At the HSE06 on r2SCAN geometries level, a Zn atom (bonded to 4 O; 3.35 Å from the defect) at interstitial H (charge -1; as H on metal; nearest metals Zn at 1.6 Å, Ga at 2.4 Å, Ga at 2.6 Å, Zn at 3.3 Å and Zn at 3.4 Å) in amorphous InGaZnO4 quenched at 270 K/ps (remark: such values missed their lab check; a learned potential made the glass; usually not the lowest form at this charge; includes a lasting rearrangement of the glass) shows a ⁶⁷Zn C_Q of 21.8 MHz. At the LAK on r2SCAN geometries level, a Zn atom (bonded to 4 O; 2.68 Å from the defect) at interstitial H (charge +1; as a hydroxyl; nearest metals Zn at 2.3 Å, In at 2.5 Å, Zn at 2.7 Å, Zn at 2.7 Å and Zn at 2.8 Å) in amorphous indium-zinc oxide (1:3 In:Zn) (remark: such values missed their lab check; a learned potential made the glass; includes a lasting rearrangement of the glass) shows a ⁶⁷Zn C_Q of 46.6 MHz.